Computed values

Si, Au_Si–Fe_i complex, charge -1, spin 2, about Cs symmetry, nucleus: Au with 4 Si at 2.32 to 2.44 Å and 1 Fe at 2.53 Å, part of the defect, 2.53 Å from the atom with the most spin; HSE06 (remark: transition-metal guests' couplings missed their lab check; the ground state is unsure); principal ¹⁹⁷Au hyperfine value (smallest in size) -2.56 MHz; principal ¹⁹⁷Au hyperfine value (middle in size) 3.03 MHz; principal ¹⁹⁷Au hyperfine value (largest in size) -6.24 MHz; core-polarization part of the isotropic ¹⁹⁷Au hyperfine coupling -0.59 MHz